Simulation summary

According to HSE06 on r²SCAN geometries, an O atom (bonded to 2 In and 2 Zn; 3.32 Å from the defect) at an O vacancy (charge +2; the missing O was bonded to 4 In; nearest metals In at 2.1 Å, In at 2.3 Å, In at 2.5 Å, In at 2.6 Å and In at 3.3 Å) in amorphous In-Zn oxide (In:Zn = 2:1) (remark: such values missed their lab check; a learned potential made the glass) has a ¹⁷O quadrupolar coupling constant C_Q of 2.92 MHz.
According to rev-vdW-DF2, Cu(100) with P at the transition state for inward diffusion (1.7 P atoms/nm², between the most stable surface site and the most stable site 2.15–4.3 Å below the surface) (remark: the saddle leads to a state with a displaced host atom) has a P height above the topmost atoms of the clean surface of -3.43 Å, a P–Cu NN distance of 2.10 Å and a partial charge on P from Bader analysis of -0.25 e.